1. bare Ru(0001) surface, band of the Ru-C stretch of C bonded to O and Ru (one mode per cell) at the reacting site after the step W(CO)6 → W(CO)5* + CO*, 1.0 nm² surface cell: r²SCAN+rVV10 (remark: such values missed their lab check in r2SCAN+rVV10; the product may have lower forms) harmonic normal-mode frequency 489 cm^-1
2. amorphous InGaZnO4 with 6.9 OH per nm², band of the symmetric N-C stretch of CH2 bonded to C and N (mixed with the C-C stretch of CH3 bonded to C; rock of CH3 bonded to C; the higher in wavenumber of 2 such; one mode per cell) at the reacting site before the step O-SiH2(NEt2)* + H2O → O-SiH2(OH)* + HNEt2 (earlier: SiH2(NEt2)2 binds at O-H and loses NEt2 as HNEt2), 1.2 nm² cell: rev-vdW-DF2 (remark: such values missed their lab check in r2SCAN+rVV10; one small patch, and a learned potential made the glass) harmonic normal-mode frequency 1011 cm^-1
3. wurtzite BeO [P6₃mc], (Hᵢ + V(O)) complex, charge +1, C3v symmetry, local vibrational mode: the 2nd highest of 2: r2SCAN meta-GGA (remark: the H fills the vacancy; may lie within the host's longitudinal optical band) mode frequency (harmonic) 1121 cm^-1
4. 4H-SiC [P63mc], C on Si's site next to Ga on Si's site, 4H polytype, charge -1, Cs symmetry, local vibrational mode: the 3rd highest of 4, in a phonon gap: HSE06 at r²SCAN's lattice (remark: its lab check passed, but had no case like this) mode frequency (harmonic) 711 cm^-1
5. Q³ α-cristobalite SiO₂(101) surface (4.9 SiOH nm⁻²), band of the C-C stretch of CH bonded to two C and Hf (mixed with the bend of CH bonded to two C and Hf; the higher in wavenumber of 2 such; 4 modes per cell) at the reacting site before the step O-Hf(C5H5)2Cl* + H2O → O-Hf(C5H5)2(OH)* + HCl (earlier: HfCp2Cl2 binds at O-H and loses Cl as HCl), 1.6 nm² surface cell: DFT (PBEsol) (remark: such values missed their lab check in r2SCAN+rVV10) intensity-weighted ⟨ν̃_harm⟩ 1378 cm^-1
6. monoclinic HfO₂, (Ti(Hf) + Si(Hf)) complex, charge -1, C1 symmetry, local vibrational mode: the highest of 3, mainly a stretch of O-Si: PBEsol at r²SCAN's lattice (remark: its lab check passed, but had no case like this) mode frequency (harmonic) 865 cm^-1
7. CaF2 [Fm-3m], O on F's site next to Y on Ca's site, charge 0, C3v symmetry, local vibrational mode: the highest of 2, mainly a stretch of Y-O: PBEsol at r²SCAN's lattice mode frequency (harmonic) 554 cm^-1
8. diamond-cubic Ge [Fd-3m], C on Ge's site next to a vacancy of Ge, at the measured lattice, charge -2, C3v symmetry, local vibrational mode: the only one, 2-fold degenerate: DFT (PBEsol) harmonic wavenumber for a supercell of 64 lattice sites with single-k-point sampling 612 cm^-1
9. zinc-blende Si₀.₅Ge₀.₅ [F-43m], (Oᵢ + B(Si)) complex, an ordered alloy, charge -1, C1 but nearly Cs symmetry, local vibrational mode: the 5th highest of 6, mainly a stretch of Ge-O: r2SCAN meta-GGA (remark: the structure may be metastable in r2SCAN) mode frequency (harmonic) 480 cm^-1, harmonic vibrational frequency with ¹⁸O substituted for ¹⁶O at the defect O atom 473 cm^-1, harmonic wavenumber for ²⁸Si → ³⁰Si substitution at a site 1.60 Å from the O atom of the defect 472 cm^-1
10. zinc-blende InP [F-43m], (V(P) + N(P)) complex, charge -1, C1 symmetry, local vibrational mode: the 3rd highest of 3: r2SCAN meta-GGA mode frequency (harmonic) 395 cm^-1, harmonic wavenumber for a supercell of 64 lattice sites with single-k-point sampling 397 cm^-1, harmonic vibrational frequency with the defect's ¹⁴N replaced by ¹⁵N 383 cm^-1
11. cubic Sc₂O₃ [Ia-3], (Hᵢ + F(O)) complex, charge 0, C1 symmetry, local vibrational mode: the 2nd highest of 3: RPBE at r²SCAN's lattice harmonic wavenumber for a supercell of 80 lattice sites with single-k-point sampling 1252 cm^-1
12. bare Mo(110) surface, band of the symmetric Mo-B stretch of B bonded to four Mo (one mode per cell) at the reacting site after the step BH3 → BH2* + H*, 1.1 nm² surface cell: DFT (PBEsol) (remark: such values missed their lab check in r2SCAN+rVV10; the product may have lower forms) harmonic normal-mode frequency 543 cm^-1
13. molybdenite (MoS₂) [P6₃/mmc], (W(Mo) + C(S)) complex, 2H polytype, at the measured lattice, charge -1, Cs symmetry, local vibrational mode: the 3rd highest of 3: r2SCAN meta-GGA mode frequency (harmonic) 587 cm^-1, vibrational frequency in the harmonic approximation with the defect's C labelled as ¹³C rather than ¹²C 565 cm^-1
14. hydroxylated α-Al2O3(0001), with 15.3 bridging OH per nm², band of the symmetric C-H stretch of CH2 bonded to two C (one mode per cell) at the reacting site after the step O-H* + Ru(EtCp)2 → O-Ru(EtCp)* + EtCpH, 1.4 nm² cell: r²SCAN+rVV10 (remark: such values missed their lab check in r2SCAN+rVV10; the product may have lower forms) harmonic normal-mode frequency 2977 cm^-1, Morse-estimated fundamental ν01 2842 cm^-1, harmonic frequency of the deuterated isotopologue (D replacing H) 2167 cm^-1
15. wurtzite GaN [P6₃mc], (Beᵢ + P(N)) complex, charge +2, Cs symmetry, local vibrational mode: the 2nd highest of 6: RPBE at r²SCAN's lattice (remark: may lie within the host's longitudinal optical band) mode frequency (harmonic) 772 cm^-1
16. cubic (zinc-blende) ZnS(110) with H₂S adsorbed two-thirds molecularly and one-third dissociatively as SH and H, at one molecule per surface Zn site, band of the S-H stretch of weakly hydrogen-bonded SH2 bonded to Zn (the higher in wavenumber of 2 such; one mode per cell) at the reacting site before the step S-H* + MoO2Cl2 → S-MoO2Cl* + HCl, 1.2 nm² surface cell: rev-vdW-DF2 harmonic normal-mode frequency 2286 cm^-1
17. 2H-WS₂, (N(S) + N(S)) complex, 2H polytype, at the measured lattice, charge 0, Cs symmetry, local vibrational mode: the 7th highest of 8, mostly of atoms other than the defect's N and N, in a phonon gap: r2SCAN meta-GGA (remark: its lab check passed, but had no case like this) mode frequency (harmonic) 206 cm^-1
18. cubic C [Fd-3m], (Mg(C) + B(C)) complex, charge 0, Cs but nearly C3v symmetry, local vibrational mode: the highest of 2, mainly a stretch of C-B: RPBE at r²SCAN's lattice mode frequency (harmonic) 1386 cm^-1
19. alpha-quartz GeO2 [P3121], P on Ge's site, charge +1, C2 symmetry, local vibrational mode: the 9th highest of 9, in a phonon gap: r2SCAN meta-GGA (remark: its lab check passed, but had no case like this) mode frequency (harmonic) 370 cm^-1
20. cubic BN [F-43m], Bᵢ, charge 0, C2v symmetry, local vibrational mode: the highest of 3, mainly a stretch of N-B: r2SCAN meta-GGA mode frequency (harmonic) 1801 cm^-1, mode wavenumber in the harmonic approximation (defect B as B-10 rather than B-11) 1849 cm^-1, harmonic vibrational frequency with one ¹⁴N atom 1.27 Å from the defect's B replaced by ¹⁵N 1774 cm^-1
21. A-La₂O₃, (Zr(La) + Al(La)) complex, charge -1, C1 symmetry, local vibrational mode: the 3rd highest of 4 found about its light atoms, mostly of atoms other than the defect's Al: HSE06 at r²SCAN's lattice (remark: its lab check passed, but had no case like this) mode frequency (harmonic) 664 cm^-1
22. bare Ir(111) surface, band of the symmetric C-H stretch of CH3 bonded to C (the higher in wavenumber of 2 such; one mode per cell) at the reacting site before the step ZnEt* → Zn* + Et* (earlier: ZnEt2 dissociates at its bond to Et), 1.0 nm² surface cell: DFT (PBEsol) (remark: such values missed their lab check in r2SCAN+rVV10) harmonic normal-mode frequency 2923 cm^-1
23. β-Si3N4(0001) with 6.0 NH2 and 6.0 NH per nm², band of the bend of NH bonded to two Si (the higher in wavenumber of 2 such; 3 modes per cell) at the reacting site before the step N-H* + HfI4 → N-HfI3* + HI, 1.5 nm² cell: DFT (PBEsol) (remark: such values missed their lab check in r2SCAN+rVV10) intensity-weighted ⟨ν̃_harm⟩ 1192 cm^-1
24. m-ZrO₂, (Oᵢ + Ge(Zr)) complex, charge 0, at a 4-fold site of O, C1 symmetry, local vibrational mode: the only one, mainly a stretch of O-O: HSE06 at r²SCAN's lattice (remark: its lab check passed, but had no case like this; the structure may be metastable in r2SCAN) mode frequency (harmonic) 1080 cm^-1